Crystal & System & Method & Remark & Si 2p binding energy relative to the Si valence band maximum, calibrated to one measured line [eV] \\
\hline
HfO2/SiO2 on Si(001) (model 2) & mean line of the regular Si atoms inside the amorphous SiO2 on the channel's lower face in a stack & PBEsol ΔSCF on HSE06 geometries & one small model of the interface; includes this model's interface dipole & 102.83 \\